Simulation summary

Formula  Symmetry  Functional  net magnetic moment μ [μB/atom]
Ca2GaSnN3  P21/c  DFT-r2SCAN  0.00